First-principles data

According to MS-PBEl, Zr3Ti3GaSb2 in P-62m, No. 189 has a density of states within about 0.4 eV of the Fermi level of 0.559 states/eV per atom.
According to r2SCAN, a Ru-on-Ir substitution in Sr2IrNi in R3m, No. 160 (1 of 7 replaced) has a density of states within about 0.4 eV of the Fermi level of 0.918 states/eV per atom, a spin polarisation near the Fermi level of -14.23 %, a net spin moment of the cell of 3.076 μB and a largest spin moment on one atom of 1.071 μB.
According to SOGGA11, Sc substituting for Ti in Ti4As3 in I-43d (1 in 16) has a density of states within about 0.4 eV of the Fermi level of 0.860 states/eV per atom.
At the PBEsol level, Ag substituting for Hg in YHg3 in P63/mmc (1 in 18) shows a density of states within about 0.4 eV of the Fermi level of 0.524 states/eV per atom.
According to MS2, an Au-on-Pd substitution (site 3 of 4) in Nb2PtPd9 in P4/mmm, No. 123 (1 of 18 replaced) has a density of states within about 0.4 eV of the Fermi level of 0.580 states/eV per atom.
At the PBEsol level, Ag substituting for Pd in Co3PdNi3 in R3 (1 in 4) shows a density of states within about 0.4 eV of the Fermi level of 1.137 states/eV per atom, a spin polarisation near the Fermi level of -63.62 %, a net spin moment of the cell of 28.61 μB and a largest spin moment on one atom of 1.753 μB.
At the r²SCAN-L level, a neutral vanadium-on-Nb antisite defect in NbV4In in F-43m, No. 216 (24-atom supercell) shows a density of states within about 0.4 eV of the Fermi level of 1.273 states/eV per atom.
At the PBEsol level, Hf3Zr3TiN8 in R-3m (remark: doubtful) shows a density of states within about 0.4 eV of the Fermi level of 0.221 states/eV per atom.
At the r2SCAN level, Cu4Zn3 in C2/m, No. 12 shows a density of states within about 0.4 eV of the Fermi level of 0.259 states/eV per atom.
According to r²SCAN+SOC, ScNbRuRh in F-43m has a density of states within about 0.4 eV of the Fermi level of 0.787 states/eV per atom.
At the PBEsol level, SrCaHf2Sb4 in P2/m shows a density of states within about 0.4 eV of the Fermi level of 0.259 states/eV per atom and an energy of mixing from CaHfSb2 and SrHfSb2 in the R-3m structure of 5.617 meV/atom.
At the HSE06 level, Y2BiO2 in I4/mmm, No. 139 shows a density of states within about 0.4 eV of the Fermi level of 0.108 states/eV per atom.
According to SCAN+rVV10, a Zr-on-Ca substitution in CaYAuSn in F-43m, No. 216 (25% Zr doping) has a density of states within about 0.4 eV of the Fermi level of 0.548 states/eV per atom.
According to r2SCAN, PdAuCuSn4 in P2/m, No. 10 has a density of states within about 0.4 eV of the Fermi level of 0.362 states/eV per atom and an energy of mixing from Pd2CuSn4 and Au2CuSn4 in the R-3m structure of -2.433 meV/atom.
According to HISS, a neutral Nb vacancy (next to 1 Nb and 7 Ta) in Ta7Nb9 in Pm-3m, No. 221 (32-atom supercell) has a density of states within about 0.4 eV of the Fermi level of 0.995 states/eV per atom.
At the LDA level, a neutral Se vacancy (site 3 of 3) in PdNb2Se6 in C2/m (27-atom cell) shows a density of states within about 0.4 eV of the Fermi level of 0.334 states/eV per atom.
According to PBEsol, a neutral Rh vacancy in NbRuRhPt in Pmmm (32-atom cell) has a density of states within about 0.4 eV of the Fermi level of 0.672 states/eV per atom.
According to rVV10, neutral interstitial S in Sn4S5Te3 in P3m1, No. 156 (36-atom supercell) has a density of states within about 0.4 eV of the Fermi level of 0.341 states/eV per atom.
At the HISS level, MgPd2 in Pnma shows a density of states within about 0.4 eV of the Fermi level of 0.165 states/eV per atom.
At the HSE06 level, MgCdPt4Ga2 in Cmmm, No. 65 shows a density of states within about 0.4 eV of the Fermi level of 0.204 states/eV per atom.
At the r2SCAN level, a neutral Ti vacancy in Ti4CoBi2 in C2/c (28-atom cell) shows a density of states within about 0.4 eV of the Fermi level of 0.899 states/eV per atom.
At the LDA level, Ag5Al in Pmmn, No. 59 shows a density of states within about 0.4 eV of the Fermi level of 0.289 states/eV per atom.
At the HSE06 level, a neutral O vacancy in Ba6In2O in P2_1/c, No. 14 (36-atom supercell) shows a density of states within about 0.4 eV of the Fermi level of 0.880 states/eV per atom.
According to HISS, N substituting for O in AgCu2O4 in C2/c (1 in 16) has a density of states within about 0.4 eV of the Fermi level of 0.173 states/eV per atom.